trigonal BiPdSbO6 in P312, no. 149 was studied in HSE06+SOC, where its undoped Seebeck coefficient (a, 900 K) equals -419 μV/K and its undoped Seebeck coefficient (c, 900 K) equals -157 μV/K.
tavorite lithium iron phosphate hydroxide (at 300 kelvin) was studied in r2SCAN+U, where its cubic forces at classical thermal displacements percent of harmonic equals 16, its four phonon percent of heat carrying phonons scattering equals 9 and its tunnelling percent of conductivity equals 8.
cubic Ti-Mn-Ni-Al compound TiMnNiAl in F-43m, no. 216 was studied in r2SCAN, where its mean phonon frequency (Ti) equals 257 cm-1, its mean phonon frequency (Mn) equals 245 cm-1, its mean phonon frequency (Ni) equals 214 cm-1 and its mean phonon frequency (Al) equals 321 cm-1.
Within r2SCAN, monoclinic manganese vanadium selenide MnV2Se4 in C2/m, no. 12 is found to have a mean on site force constant (Mn) of 68 N/m, a mean on site force constant (V) of 156 N/m and a mean on site force constant (Se) of 121 N/m.
Within r2SCAN, BiCuO3 in P21/c (at 600 K) is found to have a lattice thermal conductivity of 1.7 W/(m K), an isotopically pure lattice thermal conductivity of 1.7 W/(m K), a lattice thermal conductivity in 100 nm grains of 1.4 W/(m K), a lattice thermal diffusivity of 0.60 mm²/s, an isochoric heat capacity of 2.85 MJ/(m³ K) and a heat capacity weighted anharmonic linewidth percent of frequency of 4.3.
monoclinic zinc ruthenium oxide ZnRuO4 in P2/c, no. 13 (at 600 kelvin) was studied in r2SCAN, where its median speed (heat carriers along the best direction) equals 2.6 km/s and its median lifetime (heat carriers along the best direction) equals 2.0 ps.
Within r2SCAN, triclinic Tl3TiOF5 in P1, no. 1 (remark: has imaginary modes) is found to have a most imaginary phonon frequency of -12 cm-1, a highest phonon frequency of 836 cm-1 and a highest longitudinal phonon frequency at gamma of 836 cm-1.
tetragonal LaSF (lanthanum sulfofluoride) in P4/nmm, no. 129 was studied in r2SCAN+SOC, where its undoped carriers of each sign (900 K) equals 1.1e+15 per cm³.